GGA-PBEsol predicts that AlScGaInO6 (R3, #146) has a mixing energy relative to InGaAl2O6 and InGaSc2O6 in the R3 structure of 20.60 meV per atom.